{"formula": "GdHf6NbO16", "sg": "#1", "xc": "r²SCAN", "density [g/cm³]": 9.48, "energy above competing phases [meV/atom]": 50, "cohesive energy [eV/atom]": 7.57}
{"formula": "Li6ZnSi3Te2Se8", "sg": "#5", "xc": "r2SCAN+rVV10", "net magnetic moment [μB/atom]": 0.00}
{"formula": "(1 1 1) TiWB3 surface", "sg": "#63", "xc": "r²SCAN", "work function [eV]": 4.49}
{"formula": "nickel metavanadate (NiV2O6)", "sg": "#51", "xc": "HSE06", "remark": "the magnetic order is undecided", "largest atomic moment [μB]": 1.71, "magnetisation [T]": 0.20}
{"formula": "TlLaTe2", "sg": "#166", "case": "start: r²SCAN", "xc": "GW (G0W0@r2SCAN)", "calculated band gap [eV]": 1.54}
{"formula": "In8CAs7HS31", "sg": "#1", "xc": "r2SCAN+rVV10", "volume [Å³/atom]": 25.1}
{"formula": "(1 0 1) Y2ThGeON4 surface", "sg": "#140", "xc": "r²SCAN", "surface energy [J/m2]": 1.50}
{"formula": "Ti2AlB6", "sg": "#191", "xc": "r²SCAN", "formation energy [eV/atom]": -0.72}